Simulation summary

formula; case; theory; remark; segregation energy from a substitutional site in bulk RuAl (negative if bound) [eV]
Al-substituting Co at the [001] symmetric tilt Σ5 (310) grain boundary in CsCl-type RuAl; solute swapped for an Al atom 0.9 Å from the plane of the boundary, one per 0.84 nm² of boundary area; r²SCAN; not checked against measurements; -0.06